Simulation summary

[r²SCAN] TiMnCuBe3 (space group P63mc): maximum local moment m_max = 3.11 μ_B, magnetisation μ0M = 0.36 T, absolute value of the spin polarization at EF = 93 %, energy by which FM order is favored over the best competing order = 59 meV per magnetic atom
[r²SCAN] LiTiAl2 (space group I4/mmm): maximum local moment m_max = 0.86 μ_B, magnetisation μ0M = 0.00 T, absolute value of the spin polarization at EF = 0.0 %, energy by which FM order is favored over the best competing order = -39.2 meV per magnetic atom